Calculated properties

PBEsol predicts that MoB2 in Pmmn has a θD from the mean sound velocity of 877.1 K. In the lab, MoB2 (phase not stated) shows a Debye temperature of 534 K (calorimetric, low-temperature heat capacity).
HISS gives ScAgGa in #187 a θD from the mean sound velocity of 365.1 K.
PBEsol predicts that MgCuZn₂ in #139 has a θD from the mean sound velocity of 276.6 K.
PET-OMat-S (machine-learned potential) predicts that In₄NPSb₂ in #82 has a θD from the mean sound velocity of 233.0 K.
PBEsol gives K₂PbGeBr₆ in #146 a θD from the mean sound velocity of 136.7 K.
PBEsol gives Ti₅Au in #65 a θD from the mean sound velocity of 267.1 K.
PBEsol predicts that Ta₄WMoAg₂ in #38 has a θD from the mean sound velocity of 257.9 K.
PBEsol gives CsZnP in #194 a θD from the mean sound velocity of 259.7 K.